DFT results

Within r2SCAN+rVV10, C4H13NO6P2Zn [No. 2] is found to have a C 2p orbital occupancy per atom of 3.2, a centre of gravity of the occupied C 2p states with respect to the top of the valence band of -3.80 eV, a P 3p orbital occupancy per atom of 1.3, a centre of gravity of the occupied P 3p states with respect to the top of the valence band of -5.01 eV, an O 2p orbital occupancy per atom of 5.1 and a centre of gravity of the occupied O 2p states with respect to the top of the valence band of -2.74 eV.

Sr2LaPtO6 [No. 14] was studied in DFT (r2SCAN), where its La 5d orbital occupancy per atom equals 1.3, its lanthanum 5d band centre (filled states only, Fermi level at zero) equals -2.94 eV, its La 4f orbital occupancy per atom equals 0.3, its lanthanum 4f band centre (filled states only, Fermi level at zero) equals -1.91 eV, its Pt 5d orbital occupancy per atom equals 7.3 and its platinum 5d band centre (filled states only, Fermi level at zero) equals -4.31 eV.

Ba2InAlO5 [P63/mmc] was studied in DFT (r2SCAN), where its Ba 5p orbital occupancy per atom equals 5.9, its centre of gravity of the occupied Ba 5p states with respect to the top of the valence band equals -11.21 eV, its In 5s orbital occupancy per atom equals 0.5, its centre of gravity of the occupied In 5s states with respect to the top of the valence band equals -5.31 eV, its In 5p orbital occupancy per atom equals 0.8 and its centre of gravity of the occupied In 5p states with respect to the top of the valence band equals -3.27 eV.

Within r2SCAN+rVV10, CoTaSe2 [No. 14] is found to have a Co 3d orbital occupancy per atom of 7.8, a cobalt 3d band centre (filled states only, Fermi level at zero) of -2.29 eV, a Ta 5d orbital occupancy per atom of 4.0, a tantalum 5d band centre (filled states only, Fermi level at zero) of -3.41 eV, a Se 4p orbital occupancy per atom of 4.4 and a selenium 4p band centre (filled states only, Fermi level at zero) of -4.24 eV.